First-principles data

PBEsol predicts that Zr₃Nb₂N₅ (C2/m, No. 12) has a softest optical mode frequency at q = 0 (negative if unstable) of 132.5 cm^-1.
PBEsol predicts that RhSbO₄ (010) (P2₁/c, No. 14) (film thickness 9.2 Å) has an electron affinity χ of 6.00 eV.